{"formula": "monoclinic YScO2(O2)", "sg": "Cm, no. 8", "case": "300 K", "xc": "r²SCAN", "frequency at 50% cumulative lattice thermal conductivity for 100 nm grains [cm^-1]": 123, "frequency at 90% cumulative lattice thermal conductivity for 100 nm grains [cm^-1]": 254}
{"formula": "trigonal Na3RhCl6", "sg": "P-31c, no. 163", "case": "300 K", "xc": "r²SCAN", "frequency at 50% cumulative lattice thermal conductivity for 100 nm grains [cm^-1]": 33, "frequency at 90% cumulative lattice thermal conductivity for 100 nm grains [cm^-1]": 125}
{"formula": "Gd3WO6Cl3", "sg": "P63/m", "case": "at 300 K", "xc": "r²SCAN", "frequency at 50% cumulative lattice thermal conductivity for 100 nm grains [cm^-1]": 55, "frequency at 90% cumulative lattice thermal conductivity for 100 nm grains [cm^-1]": 395}
{"formula": "hexagonal AgCoO2", "sg": "P6_3/mmc, no. 194", "case": "600 K", "xc": "r2SCAN+U", "frequency at 50% cumulative lattice thermal conductivity for 100 nm grains [cm^-1]": 178, "frequency at 90% cumulative lattice thermal conductivity for 100 nm grains [cm^-1]": 344}
{"formula": "monoclinic Sr3ZnCoO6", "sg": "C2/c, no. 15", "case": "300 K", "xc": "r2SCAN+U", "frequency at 50% cumulative lattice thermal conductivity for 100 nm grains [cm^-1]": 75, "frequency at 90% cumulative lattice thermal conductivity for 100 nm grains [cm^-1]": 223}
{"formula": "CuAl3Se5", "sg": "P1", "case": "at 300 K", "xc": "r²SCAN", "frequency at 50% cumulative lattice thermal conductivity for 100 nm grains [cm^-1]": 45, "frequency at 90% cumulative lattice thermal conductivity for 100 nm grains [cm^-1]": 108}
{"formula": "monoclinic GaCrO3", "sg": "C2/c, no. 15", "case": "300 K", "xc": "r2SCAN+U", "frequency at 50% cumulative lattice thermal conductivity for 100 nm grains [cm^-1]": 110, "frequency at 90% cumulative lattice thermal conductivity for 100 nm grains [cm^-1]": 274}
{"formula": "rhombohedral LaZnPO", "sg": "R-3m, no. 166", "case": "300 K", "xc": "r²SCAN", "frequency at 50% cumulative lattice thermal conductivity for 100 nm grains [cm^-1]": 78, "frequency at 90% cumulative lattice thermal conductivity for 100 nm grains [cm^-1]": 137}
{"formula": "Cs3SbS4", "sg": "Pnma", "case": "at 300 K", "xc": "r2SCAN+rVV10", "frequency at 50% cumulative lattice thermal conductivity for 100 nm grains [cm^-1]": 24, "frequency at 90% cumulative lattice thermal conductivity for 100 nm grains [cm^-1]": 66}
{"formula": "tetragonal Sr3Cr2O6", "sg": "I4/mmm, no. 139", "case": "600 K", "xc": "r2SCAN+U", "frequency at 50% cumulative lattice thermal conductivity for 100 nm grains [cm^-1]": 95, "frequency at 90% cumulative lattice thermal conductivity for 100 nm grains [cm^-1]": 398}
{"formula": "monoclinic ordered AuGaSe1.5S0.5", "sg": "C2, no. 5", "case": "300 K", "xc": "r²SCAN", "frequency at 50% cumulative lattice thermal conductivity for 100 nm grains [cm^-1]": 26, "frequency at 90% cumulative lattice thermal conductivity for 100 nm grains [cm^-1]": 114}
{"formula": "monoclinic PdAu2F8", "sg": "P2_1/c, no. 14", "case": "300 K", "xc": "r²SCAN", "frequency at 50% cumulative lattice thermal conductivity for 100 nm grains [cm^-1]": 41, "frequency at 90% cumulative lattice thermal conductivity for 100 nm grains [cm^-1]": 124}
{"formula": "monoclinic K2LiMnO4", "sg": "C2/m, no. 12", "case": "300 K", "xc": "r2SCAN+U", "frequency at 50% cumulative lattice thermal conductivity for 100 nm grains [cm^-1]": 63, "frequency at 90% cumulative lattice thermal conductivity for 100 nm grains [cm^-1]": 173}
{"formula": "rhombohedral BiZn2ScO6", "sg": "R3, no. 146", "case": "600 K", "xc": "r²SCAN", "frequency at 50% cumulative lattice thermal conductivity for 100 nm grains [cm^-1]": 59, "frequency at 90% cumulative lattice thermal conductivity for 100 nm grains [cm^-1]": 245}
{"formula": "trigonal BiNiIO6", "sg": "P-31c, no. 163", "case": "600 K", "xc": "r²SCAN", "frequency at 50% cumulative lattice thermal conductivity for 100 nm grains [cm^-1]": 66, "frequency at 90% cumulative lattice thermal conductivity for 100 nm grains [cm^-1]": 406}
{"formula": "cubic Cr4GeS8", "sg": "F-43m, no. 216", "case": "600 K", "xc": "r²SCAN", "frequency at 50% cumulative lattice thermal conductivity for 100 nm grains [cm^-1]": 73, "frequency at 90% cumulative lattice thermal conductivity for 100 nm grains [cm^-1]": 148}